Calculated properties

r²SCAN predicts that La2Y5 in C2/c has a La 5d PDOS at EF (states/eV/La atom) of 0.80, a La 4f PDOS at EF (states/eV/La atom) of 0.10 and an Y 4d PDOS at EF (states/eV/Y atom) of 0.90.
r²SCAN gives tetragonal Sr2AgSn in P4/mmm, No. 123 an average Bader charge of Sr of 1.32 e, an average Bader charge of Ag of -1.04 e and an average Bader charge of Sn of -1.60 e.
r²SCAN predicts that orthorhombic La3PdGe3 in Imm2, No. 44 has an occupation n_4s per Ge atom of 1.4, a DOS-weighted average of E − EF over occupied Ge 4s states of -8.38 eV, an occupation n_4p per Ge atom of 2.9 and a DOS-weighted average of E − EF over occupied Ge 4p states of -2.29 eV.
r²SCAN gives ScZr2As2 in P4/mbm an electric field gradient Vzz at Sc of -3.23 ×10²¹ V/m², a scandium electric field gradient (EFG) asymmetry parameter of 0.00, an unsigned quadrupole coupling constant (QCC) of Sc of 17.2 MHz, a highest-frequency Sc NQR line of 3.68 MHz, an electric field gradient Vzz at Zr of -6.27 ×10²¹ V/m² and a zirconium electric field gradient (EFG) asymmetry parameter of 0.04.
r2SCAN+rVV10 predicts that monoclinic CsNaPbS2 in C2/m, No. 12 has an average Bader volume per Cs atom of 41.5 Å^3, an average Bader volume per Na atom of 9.1 Å^3, an average Bader volume per Pb atom of 32.7 Å^3 and an average Bader volume per S atom of 38.9 Å^3.
r²SCAN gives tetragonal Sc3As2 in P4/m, No. 83 an average Bader charge of Sc of 1.36 e and an average Bader charge of As of -2.04 e.
HSE06 gives monoclinic C7H11N3O5 in P2_1, No. 4 a theoretical bandgap energy of 6.08 eV.
r2SCAN+rVV10 gives monoclinic C2H4K2N2O5 in P2_1/c, No. 14 a C44 of 9.8 GPa, a C55 of 7.7 GPa, a C66 of 12.0 GPa, a C15 of 2.0 GPa, a C25 of -4.1 GPa and a C35 of -2.2 GPa.
r2SCAN+U predicts that Cu3PtO6 in P1 has an unscreened plasma frequency of 0.38 eV, a square root of the mean-square Fermi velocity of 0.79 ×10⁵ m/s, a resistivity–mean free path product (ρλ) of 288 ×10⁻¹⁶ Ω m², a lowest Drude plasma frequency of 0.33 eV, a ħω_p (max) of 0.41 eV and a figure of merit ρλ along the optimal transport axis of 259 ×10⁻¹⁶ Ω m².
r²SCAN predicts that CeYO2Te in I4mm has an average Bader charge of Ce of 1.98 e, an average Bader charge of Y of 2.14 e, an average Bader charge of O of -1.39 e and an average Bader charge of Te of -1.34 e.
r2SCAN+U gives monoclinic CaMnGe2O7 in C2, No. 5 a theoretical bandgap energy of 1.58 eV.
r²SCAN gives monoclinic Na3Ca2RhO6 in C2/m, No. 12 a mean atomic volume of 12.5 Å³ per atom.
r²SCAN gives tetragonal RuAl8 in I4/mmm, No. 139 an unscreened plasma frequency of 6.16 eV, a square root of the mean-square Fermi velocity of 7.30 ×10⁵ m/s, a resistivity–mean free path product (ρλ) of 10.1 ×10⁻¹⁶ Ω m², a lowest Drude plasma frequency of 5.55 eV, a ħω_p (max) of 7.22 eV and a figure of merit ρλ along the optimal transport axis of 7.99 ×10⁻¹⁶ Ω m².
r²SCAN gives hexagonal Rh2Sn3 in P6_3/mmc, No. 194 a λ_dip (reflectance) of 620 nm and a dip reflectance of 46 %.
r2SCAN+U predicts that rhombohedral Ca2CoWO6 in R3, No. 146 has a C15 of -2.0 GPa.
r²SCAN gives Ta4W3Pd in Pmmm an occupation n_5d per Ta atom of 3.9, a DOS-weighted average of E − EF over occupied Ta 5d states of -2.50 eV, an occupation n_5d per W atom of 5.1, a DOS-weighted average of E − EF over occupied W 5d states of -2.25 eV, an occupation n_4d per Pd atom of 9.1 and a DOS-weighted average of E − EF over occupied Pd 4d states of -4.30 eV.